DFT results

Task: estimate the HSE06 hybrid DFT result for Na2Li4Ac2BiSb3 (Cm).
Answer: enthalpy of formation -0.95 eV/atom

Task: estimate the DFT-LDA result for CTe₂ (P4₂/mnm).
Answer: cell volume per atom 30.4 Å³/atom

Q: What does MACE-MPA-0 (machine-learned potential) give for InCdBi (Pnma) (remark: without LO-TO splitting)?
A: The highest Γ-point phonon frequency is 95 cm-1.

Task: estimate the GGA-PBEsol result for the Ta-Hf-Ru compound Ta₆HfRu (Cmmm).
Answer: theoretical electronic band gap 0.00 eV